Calculated properties

We ran PET-OMat-S (machine-learned potential) on PdPtGe2S8 (C2/m, No. 12) (remark: doubtful: it includes the strain energy of another functional's geometry) and found that its ΔHf is -0.28 eV atom⁻¹.

We ran LDA on Sr2SO5 (C2) (remark: doubtful: it includes the strain energy of another functional's geometry) and found that its ΔHf is -1.94 eV atom⁻¹.

When Ba3CaMg4Bi8 (I4mm) is calculated with SevenNet-0 (machine-learned potential), the ΔHf is -0.64 eV atom⁻¹.

When ordered Y3GaSe0.5S5.5 (Cm, No. 8) is calculated with GGA-PBEsol, the ΔHf is -1.80 eV atom⁻¹.

We ran mBEEF on LiSr4TaNb2O12 (I4/mmm, No. 139) and found that its ΔHf is -3.12 eV atom⁻¹.

We ran HSE06 on FeNi5 (Cmmm, No. 65) (remark: doubtful: it includes the strain energy of another functional's geometry) and found that its ΔHf is -0.16 eV atom⁻¹.

We ran BEEF-vdW on LaNi2AsN (Cmcm, No. 63) (remark: doubtful: it includes the strain energy of another functional's geometry) and found that its ΔHf is -0.72 eV atom⁻¹.

We ran LDA on ordered Ba0.25Ca0.75Se (Imma, No. 74) (remark: doubtful: it includes the strain energy of another functional's geometry) and found that its ΔHf is -2.13 eV atom⁻¹.

We ran PET-OMat-S (machine-learned potential) on ordered Ga0.4Al0.6As0.2Sb0.8 (Cm, No. 8) and found that its ΔHf is -0.18 eV atom⁻¹.

We ran mBEEF on Y2Ga6As3N5 (Amm2, No. 38) (remark: doubtful: it includes the strain energy of another functional's geometry) and found that its ΔHf is -0.55 eV atom⁻¹.

When B27-titanium monoboride is calculated with r²SCAN, the ΔHf is -0.89 eV atom⁻¹. Experimentally, it has a formation enthalpy of -160.25 kJ/mol (298 K).

We ran AM05 on ordered Sr2Sn0.5Si0.5O4 (F222, No. 22) and found that its ΔHf is -2.66 eV atom⁻¹.